1. ZrPtSe2Te2 (P3m1), P substituting for Se (next to 3 Zr), 1 in 8: vdW-DF-C09 average DOS within approximately ±0.4 eV of the Fermi level 0.213 states/eV per atom
2. MgCd4Se2Te3(11-20) surface (R3m), t_film = 4.5 Å: LDA γ_surf 0.4 J m⁻²